Simulation summary

Formula	Space group	Functional	Mean Zr–neighbor distance (10 nearest neighbors) [Å]
Zr<sub>5</sub>TiNbBi intermetallic	Amm2	r2SCAN	3.116